crystal; symmetry; case; functional; remark; result; experiment
MgPb3Sn2Se6; No. 156; -1% uniaxial strain parallel to [11-20]; DFT-PBEsol; -; atomic volume 26 Å3/atom; -
TmInTe2; R-3m; -; DFT-PBEsol; -; atomic volume 31 Å3/atom; -
In5Al2N3P4; No. 160; -; DFT-PBEsol; -; formation energy from the elements -0.1 eV atom⁻¹; -
PtAg3Ga4; No. 146; -; SevenNet-l3i5 (machine-learned potential); -; atomic volume 17 Å3/atom; -
PdCo4Ag; No. 216; -; EAM (force field); -; "G_VRH 61.77 GPa; Young's modulus (Voigt–Reuss–Hill average) 165.3 GPa; elastic constant C11 235.8 GPa; elastic constant C12 136.9 GPa; elastic constant C44 71.67 GPa; νH 0.338"; -
TiAg; No. 74; -; DFT-HSE06; -; calculated band gap 0.0 eV; -
TiAgAl3; P3m1; at 15 GPa; LAK; -; density of states within about 0.2 eV of the Fermi energy 0.511 states/eV per atom; -
Pb4S2SeTe; R3m; -; DFT-r2SCAN; -; formation energy from the elements -0.6 eV atom⁻¹; -
SnGe12Si; No. 160; at 4 gigapascals; DFT-PBEsol; -; atomic volume 22 Å3/atom; -
Ta6PdPt; Pm-3; +1.6% uniaxial strain along [111], other dimensions held; BEEF-vdW; -; "density of states within about 0.2 eV of the Fermi energy 1.085 states/eV per atom; ΔE vs. the undeformed cell 4.034 meV per atom; σ (uniaxial, tension positive) 4.642 GPa"; -
InGa2AlSb4; No. 40; -; rSCAN; doubtful: it includes the strain energy of another functional's geometry; formation energy from the elements -0.2 eV atom⁻¹; -
La6Mn2InGaS14; No. 143; AFM, alternating (0001) planes; DFT (LDA); -; largest on-site spin moment 4.457 Bohr magnetons; -
C12H24MnN6O2S4; No. 14; at 4 gigapascals; r2SCAN+D3(BJ); -; calculated band gap 2.4 eV; -
LaZr; No. 221; with the lattice vectors of LaIn; DFT-PBEsol; -; calculated band gap 0.0 eV; -
Zr4NO; No. 109; -2% uniaxial strain parallel to [001]; MACE-MPA-0 (machine-learned potential); -; "ΔE vs. the undeformed cell 4.361 meV per atom; σ (uniaxial, tension positive) -4.263 GPa"; -
Fe3PbTe2; P63/mmc; on the lattice of Fe3GeTe2; rVV10; -; "largest on-site spin moment 2.365 Bohr magnetons; νH 0.380"; -
MoPt12; No. 204; -; PET-OMat-S (machine-learned potential); -; atomic volume 16 Å3/atom; -
BaMg2; C2/c; -; DFT-r2SCAN; doubtful: it includes the strain energy of another functional's geometry; formation energy from the elements 0.0 eV atom⁻¹; BaMg2 (β): formation enthalpy -6.3 kJ/mol
CdZnTe2; No. 123; -; DFT-PBEsol; -; "density of states within about 0.2 eV of the Fermi energy 0.495 states/eV per atom; average Fermi velocity 5.397 10⁵ m/s; G_VRH 23.01 GPa; Young's modulus (Voigt–Reuss–Hill average) 61.17 GPa; elastic constant C11 90.01 GPa; elastic constant C12 51.96 GPa"; -
CaAg2Si2; No. 139; -; DFT-PBEsol; -; density of states within about 0.2 eV of the Fermi energy 0.272 states/eV per atom; -
TiAu6Sn; No. 12; -; DFT-PBEsol; -; formation energy from the elements -0.2 eV atom⁻¹; -
rutile VO2; No. 136; -0.75% uniaxial strain parallel to [110]; DFT-r2SCAN; -; net magnetization 0.3 μB/atom; -
InTlH6; No. 225; -; DFT-r2SCAN; -; "density of states within about 0.2 eV of the Fermi energy 0.143 states/eV per atom; G_VRH 22.00 GPa; Young's modulus (Voigt–Reuss–Hill average) 57.00 GPa; νH 0.296; longitudinal sound velocity vl (polycrystalline) 4.032 km/s; S-wave velocity of the polycrystalline material 2.172 km/s"; -
Ti4CoAg3; No. 123; -; DFT-PBEsol; doubtful: it relaxed to a cell whose proportions differ from the given one's by over 8%; incompressibility 132 GPa; -
C18H4Cl4As4S4; No. 2; -1.5% uniaxial strain parallel to [001]; PET-OMat-S+D3(BJ) (machine-learned potential); -; atomic volume 15 Å3/atom; -
FeCo4Ni2; No. 160; -1.5% biaxial strain parallel to (0001); DFT-PBEsol; -; atomic volume 10 Å3/atom; -
MnFeCo6Ga4; No. 139; -; PBEsol+DMFT; -; "largest local d moment surviving at long times in the paramagnet 3.342 Bohr magnetons; largest equal-time local magnetic moment of any d shell 3.546 Bohr magnetons"; -
V2PdSi2; No. 127; -; r2SCAN+rVV10; -; density of states within about 0.2 eV of the Fermi energy 0.830 states/eV per atom; -
TaIr3Al2; No. 123; at 10 gigapascals; HSE12s+SOC; -; calculated band gap 0.0 eV; -
La3Ni2Ge2; No. 71; -; optPBE-vdW; -; atomic volume 24 Å3/atom; -
Pb8S5Se3; No. 8; Cm configuration, 50% heteroatomic pairs; DFT-PBEsol; -; total energy with respect to the Cm configuration with 42% unlike-atom pairs 0.133 meV per atom; -
KBaMo6Se6; P-6; -; DFT-HSE06; -; atomic volume 23 Å3/atom; -